Simulation summary

[r2SCAN+rVV10] trigonal Br₆LiRhTl₂ [P-3m1]: cv at 298 K = 0.241 J/g·K